First-principles data

Crystal & System & Functional & Remark & Result \\
\hline
BOC(CH₃)(CHC(CH₃)(O))* → acac* + B* on the Rh(111) surface & acac: acetylacetonate & optB88-vdW//rev-vdW-DF2 & the same calculation in rev-vdW-DF2 missed its lab check; a much lower path may exist & activation energy from the adsorbed reactant 1.55 eV \\
dissociation of adsorbed CH₃C(C)C(CH)CH₃ into adsorbed CH₃C(C)CCH₃ and adsorbed CH on the Ru/Si-terminated (110) surface of CsCl-type RuSi & - & r²SCAN+rVV10//rev-vdW-DF2 & the same calculation in rev-vdW-DF2 missed its lab check & activation energy from the adsorbed reactant 1.52 eV \\
reaction AlH3(N(CH3)3)* → AlH3* + N(CH3)3* on Ir(111) precovered with 11.6 Al per nm² & periodic surface cell of 1.03 square nanometres & rev-vdW-DF2 & this method missed its lab check on clean surfaces' barriers; the surface itself rearranges; an adsorbed state may be short-lived; the barrier may be too high, as the path starts above the reactants' lowest state; the saddle has no imaginary mode on a rigid slab; the search may have missed a lower arrangement of the layer & activation energy from the adsorbed reactant 0.42 eV \\
the reaction CH2NH2* → CHNH2* + H* on Si-terminated C54-TiSi2(111) & - & r²SCAN+rVV10//rev-vdW-DF2 & the same calculation in rev-vdW-DF2 missed its lab check & activation energy from the adsorbed reactant 1.06 eV \\
elementary step HCO* + * → CO* + H* on Ru(10-15) & - & optB88-vdW//rev-vdW-DF2 & the same calculation in rev-vdW-DF2 missed its lab check & activation energy from the adsorbed reactant 0.08 eV \\
reaction C6H6* → cyclo[CCHCHCHCHCH]* + H* on Si-terminated tetragonal MoSi2(112) & - & rev-vdW-DF2 & this method missed its lab check & activation energy from the adsorbed reactant 1.30 eV; E_a,app (from the gas-phase reactant) 0.43 eV \\
the reaction CCCHO* → HCO* + C2* on Mo(110) & - & optB88-vdW//rev-vdW-DF2 & the same calculation in rev-vdW-DF2 missed its lab check & activation energy from the adsorbed reactant 0.89 eV \\
reaction AlH3(N(CH3)3)* → AlH2(N(CH3)3)* + H* on Al-terminated θ-CuAl2(001) precovered with 15.7 Al per nm² & periodic surface cell of 1.46 square nanometres & optB88-vdW//rev-vdW-DF2 & the same calculation in rev-vdW-DF2 missed its lab check on clean surfaces' barriers & activation energy from the adsorbed reactant 0.22 eV; E_a,app (from the gas-phase reactant) -0.90 eV; transition-state energy relative to that on the clean surface, both referenced to the gas phase 0.14 eV \\
the reaction CH3NC(CH3)(O)O* → CH3C(O)O* + CH3N* on Cu(111) & - & optB88-vdW//rev-vdW-DF2 & the same calculation in rev-vdW-DF2 missed its lab check & activation energy from the adsorbed reactant 0.40 eV \\
the reaction CH3NC(CH3)NC* → CH2NC(CH3)NC* + H* on Co/Si-terminated CoSi(100) & - & r²SCAN+rVV10//rev-vdW-DF2 & the same calculation in rev-vdW-DF2 missed its lab check; the slab's lower magnetic state isn't used & activation energy from the adsorbed reactant 0.62 eV \\
reaction SiOC(CH3)(CHC(CH3)(O))* → acac* + Si* on Si-terminated IrSi(011) (axes b < a < c) & acac: acetylacetonate & optB88-vdW//rev-vdW-DF2 & the same calculation in rev-vdW-DF2 missed its lab check & activation energy from the adsorbed reactant 1.01 eV \\
MoO₂(NH₂)Br* decomposition to MoO₂(NH₂)* + Br* over Mo/N-terminated β-Mo₂N(001) & - & optB88-vdW//rev-vdW-DF2 & the same calculation in rev-vdW-DF2 missed its lab check & activation energy from the adsorbed reactant 0.24 eV \\